Hf5Al3N [P63/mcm], (11-20) surface by r²SCAN => surface formation energy 2.14 J/m²
HgCdSeS [R3m], (01-18) surface by r2SCAN+rVV10 => semilocal ionization energy 5.62 eV, E_vac − E_CBM (semilocal DFT) 5.45 eV
Ca3SnTe4 [Cmmm] by r2SCAN+rVV10 => V/N 32.3 Å³ per atom
MnNi₄Al₃ [R3̄m] by r²SCAN => V/N 11.8 Å³ per atom
strontium metaborate [Pbcn] by r²SCAN => hole polaron level above the VBM 2.44 eV, EST (hole) 1.015 eV
AsTeS₅ [P1] by r2SCAN+rVV10 => K0 10 GPa
zirconium tungstate [P3̄m1] by G0W0 with spin-orbit coupling => calculated energy band gap 5.67 eV; vs expt.: ZrW2O8 (P213): band gap 4.0 eV (powder)
Au₃Sb [Pmmn], (001) surface by BEEF-vdW, on RPBE's structures => BEEF-vdW hydrogen adsorption energy E_ads 0.60 eV, BEEF-vdW-computed energy of adsorption for OOH 3.55 eV, ΔE_H* − ΔE_OOH* (BEEF-vdW) -2.94 eV